Calculated properties

DD-RSH-CAM run on ordered Cd0.125Zn0.875S0.875Se0.125 (No. 6), neutral vacant S site (Vac_{S}) (site 7 of 7), supercell of 32 atoms finished: computed largest spacing between adjacent energy levels near the Fermi level = 2.706 eV, computed gap between the highest occupied and lowest unoccupied levels = 2.706 eV
DFT (PBEsol) run on Al6N2P3As (No. 8), Zn on the Al site (Zn_{Al}) (site 6 of 6), 1 out of 18 finished: computed largest spacing between adjacent energy levels near the Fermi level = 0.234 eV, computed gap between the highest occupied and lowest unoccupied levels = 0.000 eV
HSE06 hybrid DFT run on rubidium potassium rhodium oxide (Rb2K2RhO4) (No. 12), Cr on the Rh site (Cr_{Rh}), 1 out of 4 (remark: doubtful) finished: computed largest spacing between adjacent energy levels near the Fermi level = 1.195 eV
r2SCAN meta-GGA run on Ti3SiO8 (No. 8), neutral vacant Ti site (Vac_{Ti}) (5-fold site), supercell of 36 atoms finished: computed largest spacing between adjacent energy levels near the Fermi level = 1.873 eV, computed gap between the highest occupied and lowest unoccupied levels = 0.890 eV
DSH run on wurtzite-derived zinc silicon nitride, Cu on the Zn site (Cu_{Zn}), 1 out of 8 (remark: doubtful) finished: computed largest spacing between adjacent energy levels near the Fermi level = 5.045 eV
HSE06 hybrid DFT run on Ra2ZnTeO6 (No. 225), neutral vacant Ra site (Vac_{Ra}), supercell of 30 atoms finished: computed largest spacing between adjacent energy levels near the Fermi level = 1.459 eV, computed gap between the highest occupied and lowest unoccupied levels = 0.000 eV, total magnetization of the cell = 2 μB, largest single-site spin moment (m_max) = 0.174 μB
DFT (PBEsol) run on magnesium cadmium sulfide (MgCd2S3) (No. 8), Zn on the Cd site (Zn_{Cd}) (site 4 of 4), 1 out of 12 finished: computed largest spacing between adjacent energy levels near the Fermi level = 1.691 eV, computed gap between the highest occupied and lowest unoccupied levels = 1.691 eV
HSE06 hybrid DFT run on Cu2ZnSiSe2Te2 (No. 42), Sn on the Si site (Sn_{Si}), 1 out of 4 finished: computed largest spacing between adjacent energy levels near the Fermi level = 0.797 eV, computed gap between the highest occupied and lowest unoccupied levels = 0.797 eV
HSE06 hybrid DFT run on gadolinium cobalt aluminum sulfide (Gd3CoAlS7) (No. 173), neutral Co on the Gd site (Co_{Gd}), supercell of 24 atoms finished: computed largest spacing between adjacent energy levels near the Fermi level = 1.594 eV, computed gap between the highest occupied and lowest unoccupied levels = 1.594 eV, total magnetization of the cell = 37 μB, largest single-site spin moment (m_max) = 7.030 μB
r2SCAN meta-GGA run on LuScS2Br2, Te substituting for Br (next to 2 Lu) in a sheet, 1 in 12 (remark: doubtful) finished: computed largest spacing between adjacent energy levels near the Fermi level = 1.194 eV
HSE06 hybrid DFT run on Ge6SSe4Te (No. 156) finished: computed largest spacing between adjacent energy levels near the Fermi level = 0.484 eV, computed gap between the highest occupied and lowest unoccupied levels = 0.484 eV
DFT (PBEsol) run on Pb6SSe2Te3 (No. 156), In on the Pb site (In_{Pb}) (site 1 of 6), 1 out of 18 finished: computed largest spacing between adjacent energy levels near the Fermi level = 0.271 eV, computed gap between the highest occupied and lowest unoccupied levels = 0.000 eV
vdW-DF3-opt2 run on Li2ZnGeS4 (Pc), Sn substituting for Ge, 1 in 4 finished: computed largest spacing between adjacent energy levels near the Fermi level = 2.470 eV, computed gap between the highest occupied and lowest unoccupied levels = 2.470 eV; vs experiment: undoped Li2ZnGeS4 (β, monoclinic, Pc): band gap 3.49 eV
HSE06 hybrid DFT run on B₅N₂P₂As (I-4m2), Zn dopant on a B site (next to 2 N), 1 of 25 replaced finished: computed largest spacing between adjacent energy levels near the Fermi level = 0.527 eV, computed gap between the highest occupied and lowest unoccupied levels = 0.000 eV
LDA+U run on GdH2O2Cl (No. 11), Hf on the Gd site (Hf_{Gd}), 1 out of 4 (remark: doubtful: the result may owe much to the strain of another method's geometry) finished: computed largest spacing between adjacent energy levels near the Fermi level = 4.091 eV, computed gap between the highest occupied and lowest unoccupied levels = 0.000 eV
HSE06 hybrid DFT run on barium strontium manganese oxide (BaSrMnO4) (No. 107) finished: computed largest spacing between adjacent energy levels near the Fermi level = 2.110 eV, computed gap between the highest occupied and lowest unoccupied levels = 2.110 eV, largest single-site spin moment (m_max) = 2.723 μB